First-principles data

[r2SCAN+D3(BJ)-ATM] C5 Hf2 Nb1 Ta2 in I4/mmm: volume = 12 Å³ per atom
[GGA-PBEsol] VPd in P4/mmm: volume = 14 Å³ per atom
[r²SCAN] Cu1 Nb8 in Fmmm: volume = 17 Å³ per atom
[r2SCAN+rVV10] Cr2 O11 Ta2 in R-3m: volume = 14 Å³ per atom